First-principles data

rhombohedral Ba$_2$NdSbO$_6$ (space group No. 148)
functional: the Bethe-Salpeter equation for an X-ray absorption spectrum (on r2SCAN's bands)
cross-section at the first peak of the O K edge by the Bethe-Salpeter equation: 1.45 Mb